Calculated properties

Within r²SCAN molecular dynamics, the recoil ejection of HfF2 from the surface of (001)-oriented fluorinated monoclinic HfO$_{2}$ with 7.6 bridging F per nm² (kick along the outward normal to the group HfF2 as a whole with ligands that it shared with its neighbours, which has 4 Hf-O and 2 F-Hf bonds to the surface and whose Hf lies 1.13 Å below the highest atom, 1.06 nm² cell at 0 K, one trajectory after a recoil of 15.49 eV, the departing fragment being the kicked atoms with any ligands that hung on them, less any that have broken away) (remark: may be off, as the trajectory didn't conserve energy well) is found to have a retarding force on the leaving fragment at 15.17 fs of 6.52 eV/Å, a retarding force on the leaving fragment at 31.34 fs of 5.21 eV/Å, a retarding force on the leaving fragment at 49.08 fs of 4.27 eV/Å, a retarding force on the leaving fragment at 70.08 fs of 5.18 eV/Å, a retarding force on the leaving fragment at 94.08 fs of 3.88 eV/Å and a retarding force on the leaving fragment at 127.39 fs of 3.16 eV/Å.